Simulation summary

## wurtzite ZnO in P63mc, no. 186, Zn vacancy complexed with Cu at the Zn position, charge +1, spin 2, about C1 symmetry, nucleus: Zn with 4 O at 1.94 to 2.01 Å, 4.55 Å from the atom with the most spin
HSE06 results
remark: the ground state is unsure; sensitive to the k-mesh; the isotropic part lacks core polarization
⁶⁷Zn principal hyperfine coupling constant (smallest in magnitude): -4.45 MHz
⁶⁷Zn principal hyperfine coupling constant (intermediate in magnitude): -4.73 MHz
zinc-67 hyperfine interaction along the principal axis of strongest coupling: -6.05 MHz

## monoclinic ZnGaInO4 in P2/m, no. 10, Zn vacancy complexed with N at the O position, Ga and Zn ordered in rows, charge -2, spin 1/2, on the O site with 2 Ga and 2 Zn at a mean 2.03 Å, about Cs symmetry, nucleus: Zn with 1 N at 1.95 Å and 4 O at 2.00 to 2.15 Å, 1.95 Å from the atom with the most spin
HSE06 results
remark: the isotropic part lacks core polarization
⁶⁷Zn principal hyperfine coupling constant (smallest in magnitude): -27.8 MHz
⁶⁷Zn principal hyperfine coupling constant (intermediate in magnitude): -28.9 MHz
zinc-67 hyperfine interaction along the principal axis of strongest coupling: -32.2 MHz